Simulation summary

At the r²SCAN level, Cr/CdSe(0001) shows an interfacial energy γ of 1.43 J/m2.
According to r2SCAN+rVV10, trigonal CaMg<sub>2</sub>N<sub>2</sub>(0001) grown on palmierite-type Sr<sub>3</sub>V<sub>2</sub>O<sub>8</sub>(0001) has a W<sub>sep</sub> of 0.822 J/m2, a shortest nearest-neighbour distance across the interface of 2.10 Å and a dipole potential step across the interface of 2.27 eV.
At the r2SCAN+rVV10 with HSE06 band edges level, the rhombohedral AlF<sub>3</sub>(10-14)/cubic BeS(110) interface shows a valence band offset (AlF<sub>3</sub> relative to BeS) of -5.10 eV and a conduction band offset (AlF<sub>3</sub> relative to BeS) of 1.57 eV.
According to r2SCAN+rVV10, Ia-3 Mg3P2(110) on Imma MgB7(010) has a W<sub>sep</sub> of 2.28 J/m2, a shortest nearest-neighbour distance across the interface of 2.05 Å and a dipole potential step across the interface of 0.0617 eV.
According to r2SCAN+rVV10 with HSE06 band edges, cubic CsH(100) with a tetragonal Ni<sub>3</sub>P(100) overlayer, coincidence cell 2 (remark: this method failed a lab check: a barrier's change between two metals on one substrate) has a φ<sub>Bn</sub> of 0.410 eV and a φ<sub>Bp</sub> of 2.81 eV.
According to a dielectric-dependent hybrid + SOC, the β-(In<sub>x</sub>Ga<sub>1−x</sub>)<sub>2</sub>O<sub>3</sub> (x = 0.125)–β-Al<sub>0.75</sub>In<sub>0.5</sub>Ga<sub>0.75</sub>O<sub>3</sub> heterointerface grown on β-Al<sub>0.75</sub>In<sub>0.5</sub>Ga<sub>0.75</sub>O<sub>3</sub>(010) has a conduction band offset (β-Al<sub>0.75</sub>In<sub>0.5</sub>Ga<sub>0.75</sub>O<sub>3</sub> relative to β-In<sub>0.25</sub>Ga<sub>1.75</sub>O<sub>3</sub>) of 0.238 eV, a calculated band gap of β-In<sub>0.25</sub>Ga<sub>1.75</sub>O<sub>3</sub> of 4.74 eV and a calculated band gap of β-Al<sub>0.75</sub>In<sub>0.5</sub>Ga<sub>0.75</sub>O<sub>3</sub> of 4.95 eV.
At the r2SCAN+rVV10 with HSE06 band edges level, the rhombohedral KNdTe<sub>2</sub>(10-11)/hexagonal BN(0001) interface, coincidence cell 2 (remark: 4f levels left out) shows a valence band offset (KNdTe<sub>2</sub> relative to BN) of 2.21 eV and a conduction band offset (KNdTe<sub>2</sub> relative to BN) of -1.72 eV.
At the r2SCAN+rVV10 with HSE06 band edges level, Pnma CaZrO3(010) on P42/nmc ZrO2(001) shows a valence band offset (CaZrO<sub>3</sub> relative to ZrO<sub>2</sub>) of 0.171 eV and a conduction band offset (CaZrO<sub>3</sub> relative to ZrO<sub>2</sub>) of 0.112 eV.
At the r2SCAN+rVV10 with HSE06 band edges level, P-3m1 Ge2Sb2Te5(0001) on Pmn21 Ag3PS4(010) shows a valence band offset (Ge<sub>2</sub>Sb<sub>2</sub>Te<sub>5</sub> relative to Ag<sub>3</sub>PS<sub>4</sub>) of 0.929 eV and a conduction band offset (Ge<sub>2</sub>Sb<sub>2</sub>Te<sub>5</sub> relative to Ag<sub>3</sub>PS<sub>4</sub>) of -1.03 eV.
At the r2SCAN+rVV10 with HSE06 band edges level, the SnSe(100) [Pnma]/rhombohedral KPrS<sub>2</sub>(10-14) interface (remark: 4f levels left out) shows a valence band offset (SnSe relative to KPrS<sub>2</sub>) of 1.50 eV and a conduction band offset (SnSe relative to KPrS<sub>2</sub>) of -0.590 eV.
According to r2SCAN+rVV10 with HSE06 band edges, the ε-GaSe(0001)/cubic CeO<sub>2</sub>(111) interface has a valence band offset (GaSe relative to CeO<sub>2</sub>) of 1.31 eV and a conduction band offset (GaSe relative to CeO<sub>2</sub>) of -0.386 eV.
According to r²SCAN, DyAl3 (space group Pm-3m) (partner: Al(111)) has a work of adhesion W<sub>ad</sub> on Al(111) (r2SCAN) of 2.06 J/m2.
At the r2SCAN+rVV10 level, fcc Ag(100) grown on tetragonal AgLaOS(102) (remark: this method failed a lab check: work of separation) shows a W<sub>sep</sub> of 1.20 J/m2.
At the r2SCAN+rVV10 level, tetragonal TiAl<sub>3</sub>(101) grown on cubic CdTe(110) (remark: this method failed a lab check: work of separation) shows a W<sub>sep</sub> of 1.47 J/m2.
At the r2SCAN+rVV10 with HSE06 band edges level, orthorhombic CaSc<sub>2</sub>O<sub>4</sub>(001) with a body-centered tetragonal In(110) overlayer (remark: this method failed a lab check: a barrier's change between two metals on one substrate) shows a φ<sub>Bn</sub> of 1.66 eV and a φ<sub>Bp</sub> of 3.53 eV.
According to r2SCAN+rVV10 with HSE06 band edges, the orthorhombic Rh<sub>2</sub>S<sub>3</sub>(001)/orthorhombic SrZrO<sub>3</sub>(001) interface has a valence band offset (Rh<sub>2</sub>S<sub>3</sub> relative to SrZrO<sub>3</sub>) of 2.43 eV and a conduction band offset (Rh<sub>2</sub>S<sub>3</sub> relative to SrZrO<sub>3</sub>) of -1.73 eV.